Calculated properties

| formula | space group | system | theory | remark | result |
|---|---|---|---|---|---|
| YAu2AgGa2 | P-3m1 | - | HSE06 | doubtful: it includes the strain energy of another functional's geometry | E_form -0.5 eV atom⁻¹ |
| ordered MgHf₀.₅Zr₀.₅N₂ | P2/m, monoclinic | +1.2% isotropic strain within the (010) plane | r2SCAN | - | calculated min. direct gap 1.474 eV |
| Na₂LaBiSe₂S₂ | P2/m, monoclinic | - | PBEsol | - | cell volume per atom 26 Å3/atom |
| CuAgB₂S₄ | I4̄, tetragonal | - | LDA | doubtful: it includes the strain energy of another functional's geometry | E_form -0.4 eV atom⁻¹ |
| ordered Mn₃GaSn₀.₅Si₁.₅ | Cmmm, orthorhombic | - | PBEsol | - | electronic density of states near the Fermi level (within about 0.4 eV) 0.820 states/eV per atom; spin polarization near EF -49.97 %; modulus of rigidity (Hill average) 44.93 GPa; Hill-averaged Young's modulus 123.4 GPa; highest Γ-point phonon frequency of the simulation cell 357.2 cm^-1; max. atomic spin moment ms 1.801 Bohr magnetons |
| NiPt₅Fe₂ | I4/mmm, tetragonal | (001) in-plane biaxial strain of -3.6%, no out-of-plane cell relaxation | HISS | doubtful: the run may have ended in a false, metastable or unconverged electronic or spin state | electronic density of states near the Fermi level (within about 0.2 eV) 0.268 states/eV per atom; spin polarization near EF -26.82 %; max. atomic spin moment ms 3.780 Bohr magnetons; elastic strain energy 57.23 meV per atom; average of the two in-plane principal stresses (tension taken as positive) -19.85 GPa |
| MoGaO₄ | I4₁md, tetragonal | - | HSE06 | - | calculated energy band gap 2.0 eV |
| Mg2Ir2Al | Immm | - | PBEsol | - | E_form -0.4 eV atom⁻¹ |